Simulation summary

| Compound | Symmetry | System | Theory | Remark | Result |
|---|---|---|---|---|---|
| Na₄BrCl₃ | #221 | - | WC | doubtful: it includes the strain energy of another functional's geometry | energy of mixing from NaCl and NaBr in the Fm-3m structure 9.297 meV/atom |
| ScTiAl₆ | #123 | Sc_Al× defect (next to 8 Al and 4 Ti), relative to the pure elements, supercell of 32 atoms | DFT-PBEsol | - | formation energy 0.42 eV |
| Li₂BaP₂ | #69 | - | r²SCANh | - | volume 19.9 Å³/atom |
| IrRh₂CoAl₄ | #166 | - | DFT-PBEsol | - | elastic constant C33 391.6 GPa; elastic constant C44 97.87 GPa; Poisson's ratio (Hill average) 0.283; longitudinal speed of sound in a polycrystal 6.266 km/s; transverse speed of sound in a polycrystal 3.446 km/s; elastic Debye temperature 489.1 K |
| Ca2Au6Sb | - | (10-10) film, about 11 Å thick (on the ordered crystal's own axes) | DFT-HSE06 | - | calculated band gap 0.00 eV |
| NiCo₂Se₄ | #141 | S_Se defect, 1 out of 16 | DFT-HSE06 | - | density of states within about 0.4 eV of the Fermi level 0.380 states/eV per atom |
| KTlS | P21/m | (100) surface, 22.2 Å film | DFT (LDA) | - | ionization energy 3.62 eV |
| Pd₄Cu₃Ga₂ | #164 | (101̄0) surface plane, slab thickness = 3.6 Å | DFT-PBEsol | doubtful | work function 4.66 eV |